Calculated properties

Calculations on trigonal Ga4AlBAs6 (P3m1, no. 156) (biaxial ε∥ = +1%, (11-20) plane) with GFN1-xTB (tight binding) yield an energy relative to the unstrained cell of 1.671 meV/atom and a mean in-plane stress, positive in tension of 1.207 GPa.
With OFR2, we obtain for CaRh3Ge2 (P6/mmm) (-2% uniaxial strain along [0001]) an energy relative to the unstrained cell of 6.382 meV/atom and a uniaxial stress, positive in tension of -4.987 GPa.
Calculations on M-niobia (I4/mmm, no. 139) (+1% [110] uniaxial strain) with DFT (PBEsol) yield an energy relative to the unstrained cell of 1.203 meV/atom and a uniaxial stress, positive in tension of 2.687 GPa.
Calculations on Pb5ZnSe6 (C2/m) (+2% uniaxial strain along [001]) with PET-OMAD-S (machine-learned potential) yield an energy relative to the unstrained cell of 1.384 meV/atom and a uniaxial stress, positive in tension of 0.824 GPa.